{"formula": "BiBa2I", "sg": "R-3m", "case": "(11-20) surface, t_film = 12.6 Å", "xc": "HISS", "electron affinity [eV]": 2.34}
{"formula": "Ir5Sc6Mg", "sg": "C2/m", "case": "manganese atom occupying an iridium lattice site (site 1 of 3), 1 of 10 replaced", "xc": "DFT (r2SCAN)", "energy of substitution [eV]": 3.18}
{"formula": "Ta2N", "sg": "P-31m", "case": "fluorine atom occupying a nitrogen lattice site (site 1 of 2), 1 of 9 replaced", "xc": "rev-vdW-DF2", "DOS within ~0.4 eV of E_F [states/eV per atom]": 0.475}
{"formula": "Ga3Mn2", "sg": "P4/m", "xc": "HISS", "magnetic moment per atom [μB per atom]": 1.52}
{"formula": "SnAg2SSe2", "sg": "Cmc21", "xc": "hybrid DFT (HSE06)", "computed electronic band gap [eV]": 0.89}
{"formula": "Al2MnTi", "sg": "P4/mmm", "xc": "BEEF-vdW", "DOS within ~0.4 eV of E_F [states/eV per atom]": 0.742, "degree of spin polarisation around E_F [%]": -19.02, "highest spin magnetic moment among all atomic sites [Bohr magnetons]": 2.318}
{"formula": "ordered Hg0.5Zn0.5Se", "case": "slab model of the (100) surface, ~11 Å thick ({10-10} of the parent hexagonal lattice)", "xc": "HSEsol", "electron affinity [eV]": 4.41}
{"formula": "ZnMn2O6", "sg": "P-31m", "case": "neutral copper interstitial defect, supercell of 27 atoms", "xc": "DFT (r2SCAN)", "remark": "doubtful", "DOS within ~0.4 eV of E_F [states/eV per atom]": 0.322, "degree of spin polarisation around E_F [%]": 87.50, "total magnetic moment per cell [Bohr magnetons]": 13, "highest spin magnetic moment among all atomic sites [Bohr magnetons]": 2.493}
{"formula": "ZrHf3S4Te4", "sg": "Pm", "case": "2D slab, 2 monolayers", "xc": "rev-vdW-DF2", "DOS within ~0.2 eV of E_F [states/eV per atom]": 0.143}
{"formula": "Ti3ZrSb2P2", "sg": "P3m1", "case": "neutral zirconium-on-antimony antisite (next to 3 Ti and 3 Zr), supercell of 32 atoms", "xc": "DFT (r2SCAN)", "average outward displacement of the defect's nearest neighbors [Å]": 0.094, "maximum host-atom displacement [Å]": 0.178}
{"formula": "Ru4Rh3", "sg": "P63/m", "xc": "MS-PBEl", "DOS within ~0.4 eV of E_F [states/eV per atom]": 1.009}
{"formula": "Y4TeSe2", "sg": "R-3m", "xc": "DFT (r2SCAN)", "lattice parameter along the a axis [Å]": 4.061, "unit-cell parameter c [Å]": 40.35}